{"formula": "orthorhombic TbCrGeO5", "sg": "No. 55", "case": "gap: own, wavelength: 589, thickness: 500", "xc": "r2SCAN+U", "remark": "4f levels left out", "calculated height of the onset of absorption above the band gap [eV]": 0.27, "calculated Kane energy of the transition across the least direct gap [eV]": 0.00, "refractive index at 589 nm": 2.14, "birefringence at 589 nm": 0.082}
{"formula": "orthorhombic CdSnAsP", "sg": "No. 24", "xc": "an independent-particle absorption spectrum (r2SCAN, shifted to HSE06's gap)", "calculated height of the onset of absorption above the band gap [eV]": 0.11, "birefringence at 589 nm": 0.104, "refractive index at 589 nm": 4.09}
{"formula": "dolomite-type BaTi(BO3)2", "sg": "R-3", "xc": "an independent-particle absorption spectrum (r2SCAN, shifted to HSE06's gap)", "calculated height of the onset of absorption above the band gap [eV]": 0.35, "birefringence at 589 nm": 0.124, "refractive index at 589 nm": 1.92}
{"formula": "cubic TiV2O4", "sg": "No. 227", "case": "gap: HSE06, wavelength: 589, thickness: 30", "xc": "an independent-particle absorption spectrum (r2SCAN+U, shifted to HSE06's gap)", "calculated height of the onset of absorption above the band gap [eV]": 0.11, "refractive index at 589 nm": 2.99, "birefringence at 589 nm": 0.122}
{"formula": "orthorhombic InO(OH)", "sg": "No. 31", "xc": "an independent-particle absorption spectrum (r2SCAN, shifted to HSE06's gap)", "calculated height of the onset of absorption above the band gap [eV]": 0.13, "birefringence at 589 nm": 0.010, "refractive index at 589 nm": 1.91}
{"formula": "La2Zn2O5", "sg": "Pnma", "case": "gap: HSE06, wavelength: 589, thickness: 500", "xc": "an independent-particle absorption spectrum (r2SCAN, shifted to HSE06's gap)", "calculated height of the onset of absorption above the band gap [eV]": 1.59, "refractive index at 589 nm": 2.06, "birefringence at 589 nm": 0.036}
{"formula": "triclinic InSe3", "sg": "No. 1", "xc": "an independent-particle absorption spectrum (r2SCAN, shifted to HSE06's gap)", "calculated height of the onset of absorption above the band gap [eV]": 0.27, "birefringence at 589 nm": 0.701, "refractive index at 589 nm": 3.41}
{"formula": "CuAu-ordered Ga2SbAs", "case": "gap: HSE06, wavelength: 589, thickness: 500", "xc": "an independent-particle absorption spectrum (r2SCAN, shifted to HSE06's gap)", "calculated height of the onset of absorption above the band gap [eV]": 0.10, "refractive index at 589 nm": 4.29, "birefringence at 589 nm": 0.048}